Within SevenNet-0 (machine-learned potential), TlInBi2O8 [C2/m, no. 12] (remark: doubtful: the cell and its end members may not have kept one structure) is found to have an alloy formation enthalpy from the Cmcm parent compounds InBiO4 and TlBiO4 of 90.88 meV per atom.